formula; system; method; remark; ΔE_ads before reaction (negative if bound) [eV]; minimum ΔE_rxn over the sites sampled (separated reactants → product) [eV]
Si(111), with one Br on each top Si atom; etch step (*Si)3SiBr + Br(g) → (*Si)2SiBr2 + *Si• (Br• breaking the Si-Si back bond), 1.15 nm² cell; HSE06-D3(BJ)//r²SCAN+rVV10; "not checked against measurements; without the halogen atom's spin-orbit coupling"; -0.32; 1.34